Sc$_3$GeN [Pm$\bar{3}$m, #221], under 6 GPa by r²SCAN => DOS within ~0.2 eV of E$_F$ 0.526 states/eV per atom